Compound	Space group	Case	Theory	Remark	Result
TiPd2Sn	I4/mmm	(100) surface, 8.5 Å film	r²SCAN+D3(BJ)-ATM	-	surface energy 1.8 J/m2
MgSc3Au2	P4/mmm, tetragonal	-	PET-OMat-S (machine-learned potential)	-	lowest optical phonon at the zone centre (negative if imaginary) 51.16 cm⁻¹
Al2AsSb	R-3m, rhombohedral	-	DFT (PBEsol)	-	density of states within about 0.4 eV of the Fermi level 0.346 states/eV per atom
triclinic CaGe2O5	-	tungsten on the germanium site (W_Ge) (site 2 of 3), 1 in 12	DFT (PBEsol)	doubtful: the moment doesn't fit the electron count, so bands are partly filled on this k-mesh	net spin moment of the cell 1.889 μB; largest spin moment on one atom 0.832 μB